DFT results

Cd$_8$P$_{32}$Si$_{16}$Zn$_7$Zr [No. 82] / r²SCAN / net magnetic moment μ: 0.0 Bohr magnetons per atom
Al$_3$Mn$_4$Ti$_2$ [No. 139] / r²SCAN / net magnetic moment μ: 0.0 Bohr magnetons per atom